With r2SCAN meta-GGA, we obtain for YbVO4 (I41/amd, No. 141) (calculated at 600 K) a lattice thermal conductivity (k_L) of 2.6 W m⁻¹ K⁻¹, an isotopically pure lattice thermal conductivity of 2.6 W m⁻¹ K⁻¹, a κ_lat (grain size 100 nm) of 2.3 W m⁻¹ K⁻¹, a lattice thermal diffusivity of 0.90 mm²/s, a constant-volume heat capacity of 2.93 MJ/(m³ K) and an anharmonic phonon line width in % of frequency (heat-capacity-weighted average) of 7.4.